{"compound": "amorphous SiO2 with a surface OH density of 4.1 nm⁻²", "system": "reaction (O)2Si(OEt)2* + H2O → (O)2Si(OH)(OEt)* + EtOH (co-reactant's ligand exchange; following O-H* + Si(OEt)4 → O-Si(OEt)3* + EtOH and then O-H* + O-Si(OEt)3* → (O)2Si(OEt)2* + EtOH; the grafted Si is bonded to two O of the surface), cell area 1.45 nm²", "method": "r2SCAN+rVV10", "remark": "not checked against measurements; one patch of a glass that a learned potential made", "adsorption energy before reaction (negative if bound) [eV]": -0.51, "reaction energy (from the separated reactants to the separated products) [eV]": 0.27, "reaction energy (from the separated reactants to the separated products, at the best site found) [eV]": 0.01, "reaction energy (from the separated reactants to the adsorbed products, before desorption) [eV]": -0.45, "desorption energy of the gaseous product [eV]": 0.72}
{"compound": "hydrogen-passivated silicon (111) surface", "system": "reaction GeCl2(g) + H* → GeHCl2* (insertion in a surface bond) at a surface Si atom, 1.15 nm² supercell", "method": "ωB97M-V//r2SCAN+rVV10 with a CCSD(T) cluster correction", "remark": "not checked against measurements", "adsorption energy before reaction (negative if bound) [eV]": -0.35, "reaction energy (from the separated reactants to the product) [eV]": -0.96}